Computed values

r²SCAN0 gives KLu3F10 (Fm-3m) a computed electronic band gap of 10.4 eV.
DFT (r2SCAN) gives Ca2Hf3O8 (C2/m) a computed electronic band gap of 4.7 eV.
DFT (r2SCAN) predicts that Co4Ni3 (I4/mmm) has a computed electronic band gap of 0.0 eV.
hybrid DFT (HSE06) predicts that RbK2Ag3P2 (R-3m) has a computed electronic band gap of 1.7 eV.
hybrid DFT (HSE06) predicts that CuAu-I ordered InGaAs2 (P-4m2) has a computed electronic band gap of 0.7 eV. In the lab, Ga0.5In0.5As (alloy, F-43m) shows a band gap of 0.72 eV (polycrystal, 300 K, direct, n = 5e16 to 2.5e18 cm-3, photoconductivity).
DFT (r2SCAN) gives Sc2Ti2O7 (Fd-3m) a computed electronic band gap of 2.8 eV.
hybrid DFT (HSE06) gives TaWO5 (P-1) a computed electronic band gap of 1.2 eV.
rev-vdW-DF2 predicts that brucite Mg(OH)2 (P-3m1) has a computed electronic band gap of 4.4 eV.